Simulation summary

| compound | symmetry | case | theory | remark | result |
|---|---|---|---|---|---|
| substitutional aluminum (Al_In) with additional fluorine near the a-HfO2/a-In2O3 heterointerface | - | 6.7 Å from interface 1 on the amorphous In2O3 side | HISS | one site in one model; includes a wider rearrangement of the stack; involves a charge at which the stack's own anions bond to each other; the same calculation in HSE06 missed its lab check | Fermi level above the amorphous In2O3 VBM at which charge states +2 and +1 have equal formation energy 1.66 eV |
| amorphous mixed oxide of indium, gallium and zinc in the atomic proportions 2:1:2 | - | Zn atom (bonded to 4 O; 3.63 Å from the defect) at an O vacancy (charge +2; the missing O was bonded to 3 In and 1 Zn; nearest metals Zn at 2.0 Å, In at 2.2 Å, In at 2.6 Å, Zn at 2.8 Å and In at 3.2 Å) | DFT (r2SCAN) | not checked against measurements; a learned potential made the glass; without the cell's charged background, about 0.2 eV higher per unit of positive charge; with the core hole its sign may differ | Zn 1s binding energy shift in the initial-state approximation, relative to the Zn mean in the pristine film -0.15 eV; initial-state Zn 1s core-level shift (CLS) from the same atom's binding energy in the pristine structure -0.12 eV |
| clean GaN(10-10) surface | - | C atom (in C6H18HfN3; bonded to 3 H and N; one of 6 alike) of the adsorbed product of the step Hf(NMe2)4 → Hf(NMe2)3* + NMe2*, coverage = 1.01/nm2 | r2SCAN ΔSCF on r2SCAN+rVV10 geometries | not checked against measurements; the product may have lower forms | carbon 1s core-electron binding-energy shift relative to C bonded to 3 H and N in gaseous Hf(NMe2)4, averaged over 8 such atoms 0.44 eV; C 1s ΔE_i, initial-state part, relative to C bonded to 3 H and N in gaseous Hf(NMe2)4, averaged over 8 such atoms 1.53 eV; final-state part of the C 1s binding-energy shift vs. the mean of 8 C atoms bonded to 3 H and N in gas-phase Hf(NMe2)4 -1.09 eV |
| β-Ga2O3 | - | calcium–gallium defect pair (Ca_{Ga}–Ga_{i}), most stable geometry for each charge state | DFT (r2SCAN) | one charge would lose its carrier to a band; not checked against measurements | (2+/0) charge transition level above the VBM 3.10 eV; pressure derivative of the (+2/0) level position above the valence-band maximum 42 meV/GPa; linear pressure coefficient of E_CBM − ε(+2/0) 3 meV/GPa |
| clean Ni(111) single-crystal surface | - | ordered monolayer of the alkyne C20H38 (R-C≡CH → RCC* + ½ H2, R = octadecyl) | r2SCAN+rVV10 on rev-vdW-DF2 geometries | this kind of calculation missed its lab check | surface coverage that minimizes the energy per molecule (out of 3.85, 4.81 and 5.5) 5.50 molecules/nm² |
| HI adsorbed on Ru(0001) precovered with 2.9 CH2CHCH2 per nm² | - | 1.02 nm² cell | rev-vdW-DF2 | - | smallest bond length between I of the adsorbate and Ru of the surface 2.75 Å; d_I–H of the adsorbed species 1.79 Å |
| short-circuited Ru(0001)/Hf0.5Zr0.5O2(111)/Ru(0001) capacitor with a polar Pca2_1 film | - | 6 cation planes thick, ordered alloy, hcp Ru strained to fit the film, abrupt single-domain model, polarization counted from cubic fluorite, with Sr in place of all the outermost cations and 1 O removed for each outermost cation at its top interface, polarized toward the top interface, at the interface that the polarization points away from | r2SCAN+rVV10 | not checked against measurements | number of contacts per unit area between film Hf and electrode Ru atoms 15.5 per nm²; closest Hf(film)···Ru(electrode) contact 3.00 Å; mean separation of film Hf and electrode Ru atoms in contact across the interface 3.43 Å |
| rutile TiO2 | - | substitutional nickel impurity at the titanium site (NiTi), charge -1, spin 1/2, about C2h symmetry, nucleus: Ni with 6 O at 1.91 to 2.05 Å, part of the defect and with the most spin | DD-PBE0 on HSE06 geometries | not checked against measurements | ⁶¹Ni quadrupole coupling constant -34.3 MHz |
| formation of Al(C2H4)(C2H5)2 and OH from Al(C2H5)3 and a free O atom via gas-phase abstraction | - | - | PW6B95-D3(BJ)//ωB97X-D3(BJ) | - | Δ_rH(298 K) -77.9 kJ mol⁻¹ |
| clean W(110) surface after addition of 1.2 H/nm² | - | recoil ejection of H from the surface, PKA: outermost H with 3 H–W bonds to the surface, direction: outward normal, cell: 0.85 nm², temperature: 0 K | r2SCAN molecular dynamics | this method missed its lab check on differences between elements' cohesive energies | threshold recoil energy E_th 3.19 eV; threshold recoil energy / frozen-atom removal energy 1.01 |
| α-cristobalite SiO2(101) with a single-silanol density of 4.9 nm⁻² | - | reaction Zn-O-H* + InMe3 → Zn-O-InMe2* + CH4 (next cycle's ligand exchange; following O-H* + ZnMe2 → O-ZnMe* + CH4 and then O-ZnMe* + H2O → O-Zn(OH)* + CH4; the grafted Zn is bonded to one O and one OH of the surface), 1.63 nm² surface cell | r2SCAN+rVV10 | other bonds change too | newly formed In–O bond distance in the final state 2.19 Å |
| rock salt MgO | - | substitutional nitrogen impurity at the oxygen site (NO), total magnetic moment 0 μB for q = +3 and 1 μB for q = +2 | DFT (r2SCAN) | it has rearranged away from the named sites; the spin is unsure; one charge is never the lowest (negative U); one charge would lose its carrier to a band; such values missed their lab check | ΔE_rel at q = +2, initial geometry q = +3 4.43 eV |
| Si(001)-(2×1) slab with the remaining surface sites passivated by hydrogen | - | band of the scissor of GeH2 bonded to two Ge (one mode per cell) at the reacting site after the step Ge2H6(g) → Ge2H5* + H* (at the two atoms of one dimer (bare Si and bare Ge)), 2.4 nm² supercell | DFT (PBEsol) | not checked against measurements; the product may have lower forms | IR intensity per cell with the field normal to the surface 23 km/mol |
| conversion of H2O2 and Sn(OH)3(NHSnF3) to SnF3(OOH) and Sn(OH)3(NH2) in an aqueous medium | - | un-ionized molecules at 1 M in pure water, without explicit solvation | r2SCAN-D4/SMD//B3LYP-D4 | checked against only a few measurements | change in Gibbs energy on reaction at 25 °C 15.1 kJ mol⁻¹ |
| clean Si(001)-(2×1) with the top three layers replaced by Ge | - | reaction SiH4(g) → SiH3* + H* (dissociative adsorption) at the two atoms of one dimer (bare Ge and bare Ge), surface cell area 2.36 nm² | rev-vdW-DF2//r2SCAN+rVV10 | r2SCAN+rVV10 missed its lab check on barriers | energy barrier measured from the adsorbed state 0.83 eV; TS energy vs. separated reactants 0.50 eV; backward reaction barrier 1.62 eV; max(E_j − E_i) over all states i and later states j of the reaction path 0.83 eV |
| Zn atom occupying an Ti site in amorphous Ti42Si8N50 | - | site average | DFT (r2SCAN) | not checked against measurements; a learned potential made the glass | substitutional energy with respect to bulk zinc and bulk titanium 2.65 eV |
| SiH3SiH2SiH2 adsorbed on the CH3O-precovered Si-terminated NbSi2(10-12) surface (7.8 CH3O/nm²) | - | 1.53 nm² surface supercell | rev-vdW-DF2 | the surface itself rearranges; the layer rearranges into a higher form than its reference, and a lower one may exist | smallest bond length between Si of the adsorbate and Nb of the surface 2.60 Å; shortest bond from adsorbate Si to surface Si 2.70 Å; smallest bond length between H of the adsorbate and Si of the surface 1.80 Å; smallest bond length between H of the adsorbate and Nb of the surface 1.89 Å; maximum Si-H bond length within the adsorbate 1.76 Å; largest Si-Si bond length inside the adsorbate 2.39 Å |
| In4AsP3 | P-43m | interstitial Pd, an ordered alloy | r2SCAN+rVV10 with HSE06 band edges | a lower state may be missing; unreliable, as a larger cell changes the relaxation energy greatly | E_rel (e⁻ capture at q = +1) 0.15 eV; mean phonon energy E_ph for capture of an electron by the +1 charge state 26 meV |
| amorphous mixed oxide of indium, gallium and zinc in the atomic proportions 10:1:1 | - | O atom (of a hydroxyl; neighbours In at 2.16 Å (which has 6 O), In at 2.22 Å (5 O), In at 2.46 Å (6 O); H at 0.970 Å; 0.97 Å from the defect) at interstitial H (charge +1; as a hydroxyl; nearest metals In at 2.5 Å, In at 2.6 Å, In at 2.6 Å, In at 2.8 Å and In at 3.1 Å) | r2SCAN with a full core hole | such values missed their lab check; a learned potential made the glass; includes a lasting rearrangement of the glass | O K-edge absorption onset shift relative to the same atom without the defect 1.67 eV; shift in the center of gravity of the O K-edge absorption relative to the same atom without the defect 0.77 eV |
| amorphous mixed oxide of indium, gallium and zinc in the atomic proportions 3:1:1 | - | O atom (bonded to 2 In and 1 Ga at 1.83 to 2.19 Å), pristine, quenched model 5 | r2SCAN with semicore states | such values missed their lab check; a learned potential made the glass | ¹⁷O C_Q 4.87 MHz |
| wurtzite AlN | P63mc | Zr on Al's site, charge 0, spin 1/2, about Cs symmetry, nucleus: Al with 4 N at 1.87 to 1.92 Å, 2.95 Å from the atom with the most spin, mean of 2 alike | hybrid DFT (HSE06) | the isotropic part lacks core polarization | a_iso(²⁷Al) 5.18 MHz; ²⁷Al dipolar hyperfine coupling b (A_∥ = a_iso + 2b) -0.58 MHz |
| Cr at the bcc Mo Σ5 (310)[001] symmetric tilt GB | - | segregation site: most open Mo, boundary area per solute atom = 0.78 nm² | DFT (r2SCAN) | this method missed its lab check | energy of the segregated solute minus that of the solute on a substitutional site in bulk Mo 0.01 eV |
| hydroxylated α-Al2O3(1-102) surface with 4.1 terminal and 4.1 bridging OH groups per nm² | - | band of the Al-O stretch of O bonded to three Al and Hf (mixed with the Al-O stretch of OH bonded to Al; one mode per cell) at the reacting site after the step O-H* + HfCl4 → O-HfCl3* + HCl, 1.2 nm² supercell | r2SCAN+rVV10 | the product may have lower forms; less sure, as it couples to atoms that were held | participation of the named motion in the band 25 % |
| volume diffusion of boron in rhodium | - | - | DFT (r2SCAN) | this method missed its lab check | diffusion activation energy Q, including any defect formation 2.17 eV |
| Pca2₁ Hf0.5Zr0.5O2:N (3.12% anion-site substitution, 1.56% of O sites vacant for charge compensation) | - | coherent with the (001) plane of the polar phase at 0% biaxial strain, in its own most stable orientation, one SQS supercell (Hf16Zr16O61N2) | DFT (PBEsol) | not checked against measurements | energy relative to the polar o-phase (Pca2_1) film 0.0 meV per formula unit |
| chlorine-modified amorphous InGaZnO4 (bare starting surface, 7.7 substitutions/nm², each replacing one O with 2 Cl) | - | reaction O(surface) + 2 HCl(g) → 2 Cl(surface) + H2O(g), surface unit cell of 1.16 nm² | RPBE//r2SCAN+rVV10 | not checked against measurements; a rebuilt layer, which a real surface needn't reach; one patch of a glass that a learned potential made | coverage-averaged reaction energy, 6.0 nm⁻² → this coverage -0.79 eV |
| cubic GaAs | F-43m, no. 216 | Ge on Ga's site at the As core of the 90° Shockley partial, Burgers vector 1/6⟨112⟩, line along ⟨110⟩, glide plane (111), core structure: glide set, with the double-period reconstruction, one defect per 16.0 Å of line | DFT (r2SCAN) | this method missed its lab check in Si; includes the potential of a charged line, which depends on the cell | defect–dislocation binding energy at midgap E_F, q = -1 at the core and q = +1 in the bulk, positive for attraction 0.24 eV; defect–dislocation binding energy for q = +1, positive for attraction -0.04 eV |
| monoclinic ZrO2 | P21/c, no. 14 | hafnium–nitrogen defect pair (HfZr–NO), charge +4, at a 3-fold site of O, C1 symmetry, atom: the defect's N, with 2 O, 1 Hf and 1 Zr as neighbours | DFT (r2SCAN) | - | Einstein wavenumber ν̃_E in the stiffest direction with the remaining atoms held fixed 912 1/cm; ν̃_E (intermediate-stiffness axis, all other atoms fixed) 757 1/cm; lowest vibrational wavenumber from the single-atom partial Hessian (all other atoms frozen) 310 1/cm |
| hexagonal Os | P63/mmc, no. 194 | dissolved V | PBEsol on r2SCAN geometries | the same calculation in r2SCAN missed its lab check on differences between solutes | activation energy for vacancy-mediated diffusion at equilibrium, referenced to the most stable site 6.66 eV |
| HfZrO4 | Pc, no. 7 | gallium–nitrogen defect pair (GaHf–NO), polar orthorhombic phase, Hf and Zr in alternate (001) planes, charge -1, spin 1/2, on the O site with 2 Hf and 1 Zr at a mean 2.11 Å, about C1 symmetry, nucleus: N with 1 Ga at 1.95 Å, 1 Hf at 2.22 Å and 1 Zr at 2.25 Å, part of the defect and with the most spin | hybrid DFT (HSE06) | this charge is never the stable one | ¹⁴N A-tensor eigenvalue of smallest magnitude -13.9 MHz; principal component of A(¹⁴N) with the second-largest magnitude -14.1 MHz; principal ¹⁴N hyperfine coupling constant of largest magnitude 101 MHz; core polarisation term of the ¹⁴N isotropic HFCC -39.4 MHz |
| C-type Sc2O3 | - | substitutional aluminum impurity at the scandium site (AlSc), Sc site surrounded by 6 O atoms averaging 2.12 Å away, m_tot(q = 0) = 0 μB, m_tot(q = -1) = 1 μB | DD-r2SCAN | such values missed their lab check | ΔE_rel at q = 0, initial geometry q = -1 1.36 eV; Huang–Rhys factor for lattice relaxation after the charge-state change -1 → 0, evaluated in charge state 0 27; effective vibrational energy ħΩ of the charge 0 state along the 0/-1 configuration coordinate 46 meV; effective vibrational energy ħΩ of the charge -1 state along the 0/-1 configuration coordinate 42 meV; emission bandwidth at 0 K for hole capture by a center of charge -1 0.65 eV |
| beta-Si3N4 | P63/m | Bi on Si's site, charge -1, Bi relaxed off the site, like an interstitial beside a vacancy | DFT (r2SCAN) | - | on-site IFC of Bi (softest axis) 15.4 eV/Å²; middle eigenvalue of the on-site force-constant matrix of Bi 16.0 eV/Å²; on-site IFC of Bi (stiffest axis) 30.4 eV/Å² |